Computed values

PtPd2Al (I4/mcm); HSE (remark: doubtful: it includes the strain energy of another functional's geometry); formation enthalpy: -0.8 eV/atom
Al₂Pd(110) surface (Fm3̄m), slab thickness = 6.2 Å; rMGGAC (remark: doubtful); average DOS within approximately ±0.2 eV of the Fermi level: 0.572 states/eV per atom